With HSE06+D3, we obtain for Sr₂TeBr₂ (space group R-3m) (+2.25% strain applied along the [0001] axis) a volume of 38.3 Å³ per atom. Calculations on ScPt₂Cu intermetallic (space group I4/mmm) with SevenNet-0 (machine-learned potential) yield a volume of 15.5 Å³ per atom. Calculations on the indium gallium nitride In₄GaN₅ (space group R-3m) with PET-MAD-S 1.6 (machine-learned potential) yield a volume of 12.0 Å³ per atom. Calculations on NiPdAu2Sn8 (space group I4/mmm) with HSE06 yield a volume of 23.3 Å³ per atom. With MS0, we obtain for the calcium scandium tantalum oxide Ca₂ScTaO₆ (space group R-3) a volume of 12.5 Å³ per atom. Calculations on GaB₂P₃ (space group Imm2) with r2SCAN yield a volume of 14.1 Å³ per atom. With HSE06, we obtain for Pb₄Ge₃Sn (space group Cm) a volume of 31.1 Å³ per atom. Calculations on half-Heusler LiZnAs (space group F-43m) (at 4.5 GPa) with PBEsol yield a volume of 15.9 Å³ per atom. Calculations on HfTiOS (space group R3m) with r2SCAN yield a volume of 13.3 Å³ per atom. Calculations on Li3H3P2 (space group Pm) with r2SCAN yield a volume of 14.5 Å³ per atom. With HSE06, we obtain for Zn₄HgSeTe₄ (space group I-4) a volume of 28.8 Å³ per atom. With r2SCAN, we obtain for the barium tantalum oxide Ba₃Ta₂O₈ (space group R-3m) a volume of 17.5 Å³ per atom.